compound	space group	method	remark	computed energy gap [eV]
Ag2SbTe2Se	Cmc2_1	HSE06	-	0.00
C17H12BrNO	P-1	HSE06	-	3.52
Ba3ErNp2O9	Cm	HSE06	4f levels left out	2.55
sodium bismuth tin sulfide (NaBiSn2S4)	Fmm2	HSE06	-	0.00
barium lutetium cobalt oxide (BaLu2CoO5)	Pnma	r²SCAN+U	-	2.91
Y2Sc2CSb2	I4/mmm	r2SCAN	-	0.00
PbSc3(BO3)4	R32	HSE06	-	0.24
BaPdZnAs2	I-4m2	HSE06	-	0.00
orthorhombic SiAs2	Pbam	GW (G₀W₀@r²SCAN)	-	1.70
yttrium platinum phosphide (YPt3P)	P4mm	HSE06	-	0.00
Fe8Ge2B3	Pmmn	r2SCAN	-	0.00
thallium gallium bromide (TlGaBr4)	P2_1/c	HSE06	-	4.61